At the DD-PBE0 on HSE06 geometries level, Cu(Zn)–In(Zn) in zincite (zinc monoxide) (spin-1/2 center with charge +1 and roughly C1 symmetry) shows a total spin population on the Cu atoms of 0.78 electrons, a total spin population on the In atoms of 0.00 electrons, a total spin population on the O atoms of 0.21 electrons and a total spin population on the Zn atoms of 0.01 electrons.
According to RPBE//r2SCAN+rVV10, the reaction Ru(EtCp)2 → Ru(EtCp)* + EtCp* (dissociative adsorption) on Ir(111), with a quarter layer of O in fcc hollows (2×2) (1.02 nm² cell) (remark: r2SCAN+rVV10 missed its lab check on barriers; a higher saddle may lie on the way; a lower path may exist; the saddle covers only part of the step) has an activation barrier, largest rise from a minimum to a saddle of 1.33 eV, a ΔE‡ measured from the infinitely separated reactants of 1.81 eV, an activation energy of the reverse step, largest rise from a minimum to a saddle of 0.33 eV and an overall activation energy, largest rise from any state to a later one of 1.81 eV.
According to HSE06 (relaxed in HSE06), low-density amorphous InGaZnO₄ (mass density 4.75 g/cm³) containing an O_i defect (where the defect of charge 0 is a peroxide species, first O coordinated to Ga at 1.91 Å and Zn at 2.03 Å, second to Ga at 1.89 Å and Zn at 2.20 Å, EF at the bottom of the conduction band, with respect to 1/2 O₂) (remark: a learned potential made the glass; not checked against measurements, and a related check on crystals missed; one site in one model; a lower form exists) has a formation energy at charge 0 of 1.01 eV.
According to HSE06 hybrid DFT, Ti(Hf)–Oᵢ in monoclinic hafnium(IV) oxide (charge +1, spin 1/2, about C1 symmetry, nucleus: O with 1 O at 1.36 Å and 3 Hf at 2.17 to 2.75 Å, part of the defect and with the most spin) has an isotropic hyperfine interaction with the oxygen-17 nucleus of -45.8 MHz, an anisotropic ¹⁷O hyperfine coupling constant b (A∥ = a + 2b) of -102 MHz, a Voronoi spin population of the atom of 0.550 electrons, a Ns↑ − Ns↓ in the atom's PAW sphere of 0.009 electrons and a p-orbital spin population in the atom's PAW sphere of 0.498 electrons.
At the LAK on r2SCAN geometries level, an O atom (bonded to 2 In and 2 Zn; 2.98 Å from the defect) at an O vacancy (charge +2; the missing O was bonded to 2 In and 2 Zn; nearest metals Zn at 2.2 Å, In at 2.5 Å, Zn at 2.6 Å, In at 2.6 Å and Zn at 3.3 Å) in indium zinc oxide (amorphous, 1 In per 2 Zn) (remark: such values missed their lab check; a learned potential made the glass) shows a C_Q (e²qQ/h) of ¹⁷O of 2.57 MHz.
At the HSE06-D3(BJ)//r2SCAN+rVV10 with a ωB97M-V cluster correction level, the reaction O-WF5* + iPrOH → O-WF4(OiPr)* + HF (co-reactant's ligand exchange; following O-H* + WF6 → O-WF5* + HF; the grafted W is bonded to one O of the surface) on α-cristobalite SiO2(101) with 4.9 single silanols per nm² (1.63 nm² cell) (remark: not checked against measurements) shows a ΔE_ads of the pre-reaction complex (negative when bound) of -0.95 eV, a ΔE_rxn (separated reactants → separated products) of -0.37 eV, a ΔE_rxn from separated reactants to products still adsorbed on the surface of -0.61 eV and a gaseous product desorption energy of 0.24 eV.
According to r2SCAN ΔSCF on r2SCAN+rVV10 geometries, a Si atom (in H4Si2; bonded to 2 H and Si, and to N of the surface; one of 2 alike) of reacted Si2H6 (split into H4Si2 (on N) and 2 × H (on Al)) on bare AlN(10-10) (coverage 1.08 per nm²) (remark: its lab check passed, but had no case like this; other products may be lower) has a Si 2p3/2 binding energy (referenced to the vacuum level of the adsorbate-free surface, calibrated to one measured line) of 106.17 eV.
At the DD-PBE0 on HSE06 geometries level, the point defect Os(Al) in α-aluminum(III) oxide (R-3c) (charge +3, spin 1, about C1 symmetry, nucleus: Al with 6 O at 1.79 to 2.10 Å, 2.92 Å from the atom with the most spin) (remark: the isotropic part lacks core polarization) shows a ²⁷Al isotropic hyperfine coupling constant of 7.63 MHz and a b(²⁷Al) = (A∥ − A_iso)/2 of 1.18 MHz.
According to r2SCAN on HSE06 geometries, Sr on Zr's site next to Ta on Zr's site in monoclinic ZrO2 (P21/c) (charge -2, spin 1/2, about C1 symmetry, nucleus: O with 1 Ta at 2.04 Å and 2 Zr at 2.09 to 2.15 Å, 2.04 Å from the atom with the most spin) has a CQ(¹⁷O) of -1.61 MHz and a Voronoi spin population of the atom of 0.031 electrons.
At the HSE06 hybrid DFT level, O interstitial near the amorphous HfO₂/amorphous InGaZnO₄ interface (in amorphous HfO₂, 5.5 Å away from interface 2, relaxed coordination 2 × Hf + 1 × O in charge state +2 and 3 × Hf in charge state -2) (remark: one site in one model; the defect moves or rebonds away from this site; its depth differs with its charge; this method missed its lab check) shows an effective correlation energy U_eff at charge state +1 of -0.31 eV and an effective correlation energy U_eff at charge state 0 of 1.16 eV.
At the ωB97X-D3(BJ) level, gaseous BMe2(CH2Ph)⁺ (doublet, cation of: (benzyl)dimethylborane) shows a zero-point energy of 5.322 eV.
At the LAK on r2SCAN geometries level, a Zn atom (neighbours O at 1.88, 1.90 and 2.05 Å; nearest metal In at 2.90 Å; 1.92 Å from the defect) at an O vacancy with one H 3.5 Å away (charge 0; as H on metal; the missing O was bonded to 2 In, 1 Ga and 1 Zn; the metals nearest to the vacant site are Zn at 1.9 Å, In at 1.9 Å, Zn at 2.7 Å, In at 2.7 Å and In at 3.5 Å) in a-InGaZnO (In:Ga:Zn = 4:1:1) (remark: a learned potential made the glass; it may ionize in a larger cell; this form is never the stable one in HSE06) shows a Ns↑ − Ns↓ in the atom's PAW sphere of 0.050 electrons, a p-orbital spin population in the atom's PAW sphere of 0.055 electrons and a local d spin magnetization in the PAW sphere of 0.007 electrons.
At the r2SCAN ΔSCF on r2SCAN+rVV10 geometries level, an O atom (bonded to S, and to Si of the surface; one of 2 alike) of intact adsorbed SO2 on NiSi(010) (clean surface, Pnma indexing, b = shortest axis) (areal coverage of 0.89 per square nanometer) (remark: not checked against measurements; the thin slab distorts; the surface is metastable, as it has a lower form) shows an O 1s binding energy shift relative to O bonded to S in gas-phase SO₂ (work function of the adsorbate-free surface added) of -3.52 eV, an O 1s BE shift, initial-state part (adsorbate-free surface WF added, reference: O bonded to S in gas-phase SO₂) of -0.08 eV and an O 1s BE shift due to final-state effects, referenced to O bound to S in SO₂ vapor (WF of the adsorbate-free surface added to the BE) of -3.44 eV.
According to RPBE, Nᵢ–Va(Mo) in Mo₅Si₃ (pentamolybdenum trisilicide) (I4/mcm) (vacancy on the 16k Mo site, in a hole beside the vacant site) (remark: not checked against measurements) has an E_f − E_f,min for N sites, Mo-rich limit bounded by zero native defect formation energy of 1.66 eV, an E_f − E_f,min for N sites, Si-rich limit bounded by zero native defect formation energy of 0.69 eV and a formation energy relative to the most stable N site, at the midpoint of the chemical potential range of 0.83 eV.
At the r2SCAN+rVV10 level, the etch step SOCl2(g) → Cl (on 4 Sr) + SOCl (on 1 O and 3 Sr), with the surface's Ti-O, Sr-O, Sr-O and Sr-O parted (SOCl2 breaking its S-Cl bond) on bare SrO-terminated tetragonal SrTiO₃(001) (periodic surface cell, 1.21 nm² in area) (remark: not checked against measurements) shows a reaction energy from the separated reactants to the product of -5.02 eV.
At the r2SCAN meta-GGA level, O(C)–Va(C) in 4H-carborundum (P6₃mc) (C(h) and C(k) sites, total magnetization 0 μ_B (q = +2) and 1 μ_B (q = +1)) (remark: such barriers missed their lab check, and real ones can be far lower) shows an electron capture barrier from Marcus theory (initial charge state +2) of 0.71 eV, a height of the crossing point above the initial-state minimum in the configuration coordinate diagram, hole capture at q = +1 of 0.09 eV and an activation barrier for capture of a hole at charge +1, Marcus model of 0.05 eV.
According to LAK on r2SCAN geometries, a Ga atom (bonded to 5 O; to 4 O without the defect; 3.59 Å from the defect) at an O vacancy holding one H (charge +1; as H on metal; the missing O was bonded to 1 In, 1 Ga and 1 Zn; nearest metals Ga at 1.9 Å, In at 2.2 Å, Zn at 2.2 Å, Ga at 3.4 Å and Ga at 3.6 Å) in a-InGaZnO (In:Ga:Zn = 1:4:1) (remark: such values missed their lab check; a learned potential made the glass) has a ⁷¹Ga C_Q of -26.5 MHz.
According to rev-vdW-DF2, the band of the bend of SiH bonded to three Si (8 modes per cell) at the reacting site before the step Si-H* + RuCp2 → Si-Ru(C5H5)* + CpH on H/Si(100)-(2×1) at 1 ML coverage (one H on each dimerized Si) (computational cell 1.2 nm² in area) (remark: not checked against measurements) has a per-cell infrared absorption intensity for light polarized normal to the surface of 0.9 km/mol.
At the r2SCAN meta-GGA level, the point defect S(Zn) in sphalerite (zinc monosulfide) (charge +2, Cs symmetry, further mode above the host's phonon bands: the 5th highest of 7 calculated, largest on an S with 4 Zn as neighbours) (remark: the structure may be metastable in r2SCAN; the ground state's spin is unsure; the defect has a further local mode, which wasn't calculated) shows a harmonic frequency of 369 cm^-1.
At the harmonic transition-state theory on r2SCAN+rVV10//rev-vdW-DF2 level, the reaction Ru(cymene)(chd)* + O* → Ru(cyclo[CH2CHCHCHCHCH])(cymene)* + OH* on Ru(10-15) precovered with 5.9 O per nm² (1.69 nm² cell, chd: 1,3-cyclohexadiene, cymene: p-cymene) (remark: the same calculation in rev-vdW-DF2 missed its lab check on clean surfaces' barriers; the layer rearranges into a higher form than its reference, and a lower one may exist; an adsorbate's ring lies on the surface, and has nearly left its metal; an adsorbed state may be short-lived; it may split as it lands; the barrier may be far too high, as the path may not begin at the reactant's lowest pose; the search may have missed a lower arrangement of the layer; may be too fast, as any rise to the separated fragments isn't counted) shows a log10 of the forward rate coefficient in s⁻¹ per surface site at 200 °C, for unit coverages of the reactants of -0.7, a log10 of the forward rate coefficient in s⁻¹ per surface site at 300 °C, for unit coverages of the reactants of 1.7 and a log10 of the forward rate coefficient in s⁻¹ per surface site at 400 °C, for unit coverages of the reactants of 3.4.
At the PBEsol ΔSCF on r2SCAN+rVV10 geometries level, a surface Cu atom (bonded to 9 Cu, and to Ga of the adsorbate; level with the adsorbate-free surface's top heavy atom; one of 3 alike) beside reacted GaBr3 (split into BrGa (on Cu) and 2 × Br (on Cu)) on adsorbate-free Cu(111) (areal coverage of 1.14 per square nanometer) (remark: its lab check passed, but had no case like this; other products may be lower) shows a BE(Cu 2p3/2) relative to the Fermi edge with single-line experimental calibration of 932.94 eV and a binding energy offset of the copper 2p3/2 photoemission peak from the substrate's own peak of 0.13 eV.
At the r2SCAN+rVV10 level, the etch step (*N)2SiF2 + PF3(g) → (*N)SiF3 + *N(PF2) (PF3 breaking the Si-N back bond; once the site has reacted with 1 HF; the site also has a dative bond to *NH2) on β-Si₃N₄(0001) with a mixed termination of 6.0 NH₂ nm⁻² and 6.0 NH nm⁻² (simulation box with 1.50 nm² in-plane area) (remark: other bonds change too) shows a change in the slab's outward dipole per simulation cell from the unreacted surface to the products before desorption of -0.08 e Å.
At the transition-state theory with Eckart tunneling on PW6B95-D3(BJ)//ωB97X-D3(BJ) level, the gas-phase protolysis MoCp2Cl2 + CH3OH → Mo(CH3O)Cp2Cl + HCl (remark: the same calculation in ωB97M-V missed its lab check on rates) shows a log10(k∞/cm³ molecule⁻¹ s⁻¹) at 100 °C of -28.0, a log10(k∞/cm³ molecule⁻¹ s⁻¹) at 200 °C of -25.3, a log10(k∞/cm³ molecule⁻¹ s⁻¹) at 300 °C of -23.5 and a log10(k∞/cm³ molecule⁻¹ s⁻¹) at 400 °C of -22.2.
According to LAK on r2SCAN geometries, a Ga atom (bonded to 4 O; 2.33 Å from the defect) at interstitial H (charge -1; as H on metal; nearest metals Ga at 1.6 Å, Ga at 2.3 Å, Ga at 2.8 Å, Ga at 2.9 Å and Zn at 3.0 Å) in gallium zinc oxide (amorphous, 5 Ga per 1 Zn) (remark: such values missed their lab check; a learned potential made the glass; usually not the lowest form at this charge; the sign means little, as η is near 1) has a ⁷¹Ga C_Q of -11.0 MHz.